Simulation summary

r²SCAN+rVV10 predicts that PtSc2S4 (P4/ncc) has a theoretical min. direct gap of 1.22 eV.